Compound; Case; Method; Remark; Result
gas-phase protolysis YCp3 + HCl → YCp2Cl + CpH; -; PBE0-D3(BJ)//ωB97X-D3(BJ); the same calculation in ωB97M-V missed its lab check on activation energies; enthalpic barrier at 298 K from infinitely separated reactants along the singlet reaction path -20.9 kJ/mol
m-zirconia; yttrium–yttrium defect pair (Y_Zr–Y_Zr), charge -1, spin 1/2, about C1 symmetry, nucleus: Y with 7 O at 2.18 to 2.34 Å, part of the defect, 2.34 Å from the atom with the most spin; HSE06; "this charge is never the stable one; the isotropic part lacks core polarization"; "smallest-magnitude principal value of the ⁸⁹Y hyperfine tensor 4.14 MHz; ⁸⁹Y HFC principal value (middle in magnitude) 4.28 MHz; ⁸⁹Y principal hyperfine coupling constant (largest in magnitude) 4.61 MHz"
a regular Ge-Ge bond near the interface of GeO2 on Ge(001); 1.1 Å into the Ge from interface 1, total charge 0, reaction: Ge-Ge + HCl → Ge-Cl + H-Ge; HSE06 + transition-state theory with a kT/h prefactor; "one path at one site in one model; may include a change elsewhere in the stack; not checked against measurements"; "log10(kf/s⁻¹) with zero-point energy correction at 125 °C -10.7; log10(kf/s⁻¹) with zero-point energy correction at 400 °C -0.8; log10 of the ZPE-corrected reverse rate constant in s⁻¹ at 125 °C 6.1; log10 of the ZPE-corrected reverse rate constant in s⁻¹ at 400 °C 9.1"
single Cr adatom at a type-A step edge (square microfacet) of Rh(111); -; PBEsol; -; step-foot site energy referenced to the terrace -1.051 eV